Task: estimate the r2SCAN result for Cu replacing Si at the Σ5 (310) symmetric tilt boundary about [001] in fluorite-structured CoSi2 (energetically preferred site, 0.89 nm² of boundary area per solute atom).
Answer: distance from the Cu solute to the nearest Co atom 2.37 Å, distance from the Cu solute to the nearest Si atom 2.37 Å, Q_Bader(Cu solute) -0.28 e and Cu solute Voronoi volume 14.7 Å^3